{"formula": "Ir(C2H4)2(acac) adsorbate on Ir(111)", "case": "acac: acetylacetonate", "xc": "rev-vdW-DF2", "remark": "this method missed its lab check on binding energies", "harmonic free energy of adsorption at 10 Pa (200 °C) [eV]": -0.91, "harmonic free energy of adsorption at 10 Pa (300 °C) [eV]": -0.58, "harmonic free energy of adsorption at 10 Pa (400 °C) [eV]": -0.26}
{"formula": "CH3F adsorbate on an ε-TaN(10-11) slab with N termination", "xc": "optB88-vdW//rev-vdW-DF2", "remark": "the same calculation in rev-vdW-DF2 missed its lab check on binding energies", "harmonic free energy of adsorption at 10 Pa (200 °C) [eV]": 0.23, "harmonic free energy of adsorption at 10 Pa (300 °C) [eV]": 0.44, "harmonic free energy of adsorption at 10 Pa (400 °C) [eV]": 0.66}
{"formula": "TiBr4* on TiSi2(131) (C54 phase, Si/Ti termination, cell with a < b < c)", "xc": "optB88-vdW//rev-vdW-DF2", "remark": "the same calculation in rev-vdW-DF2 missed its lab check on binding energies; some starts fell apart, so it may be short-lived", "harmonic free energy of adsorption at 10 Pa (200 °C) [eV]": -2.14, "harmonic free energy of adsorption at 10 Pa (300 °C) [eV]": -1.87, "harmonic free energy of adsorption at 10 Pa (400 °C) [eV]": -1.60}
{"formula": "SiH3OC(CH3)(CHC(CH3)(O)) adsorbed at the Co/Si-terminated (110) face of CoSi2", "xc": "rev-vdW-DF2", "remark": "this method missed its lab check on binding energies; a lower, chelated state may have been missed; some starts fell apart, so it may be short-lived", "harmonic free energy of adsorption at 10 Pa (200 °C) [eV]": -0.34, "harmonic free energy of adsorption at 10 Pa (300 °C) [eV]": -0.03, "harmonic free energy of adsorption at 10 Pa (400 °C) [eV]": 0.27}
{"formula": "CH2CCHC(CH2)OH* on ScSi(010) (Sc/Si termination, cell with c < a < b)", "xc": "optB88-vdW//rev-vdW-DF2", "remark": "the same calculation in rev-vdW-DF2 missed its lab check on binding energies", "harmonic free energy of adsorption at 10 Pa (200 °C) [eV]": -1.71, "harmonic free energy of adsorption at 10 Pa (300 °C) [eV]": -1.42, "harmonic free energy of adsorption at 10 Pa (400 °C) [eV]": -1.13}
{"formula": "NbBr4 adsorbed on the Si-terminated NbSi2(10-12) surface", "xc": "r²SCAN+rVV10//rev-vdW-DF2", "remark": "the same calculation in rev-vdW-DF2 missed its lab check on binding energies", "harmonic free energy of adsorption at 10 Pa (200 °C) [eV]": -1.82, "harmonic free energy of adsorption at 10 Pa (300 °C) [eV]": -1.53, "harmonic free energy of adsorption at 10 Pa (400 °C) [eV]": -1.23}
{"formula": "CH3C(CH2)CH3 on the mixed aluminum/scandium-terminated Al3Sc (111) surface", "xc": "rev-vdW-DF2", "remark": "this method missed its lab check on binding energies", "harmonic free energy of adsorption at 10 Pa (200 °C) [eV]": 0.54, "harmonic free energy of adsorption at 10 Pa (300 °C) [eV]": 0.78, "harmonic free energy of adsorption at 10 Pa (400 °C) [eV]": 1.01}
{"formula": "CH2CHOH adsorbed on Rh(111)", "xc": "rev-vdW-DF2", "remark": "this method missed its lab check on binding energies", "harmonic free energy of adsorption at 10 Pa (200 °C) [eV]": -0.01, "harmonic free energy of adsorption at 10 Pa (300 °C) [eV]": 0.26, "harmonic free energy of adsorption at 10 Pa (400 °C) [eV]": 0.53}